Calculated properties

lithium hydride (LiH) (Fm-3m), point defect Ni_{Li}, 3.7% Ni; DFT (r2SCAN); average distance from the impurity site to the 6 nearest atoms 1.803 Å; ΔV/V (per-atom volumes) -1.383 %
aluminum scandium nitride (AlSc2N3) (I4/mmm), point defect Se_{N} (next to 1 Al and 5 Sc), 16.7% Se; DFT (PBE); average distance from the impurity site to the 6 nearest atoms 2.753 Å; ΔV/V (per-atom volumes) 33.91 %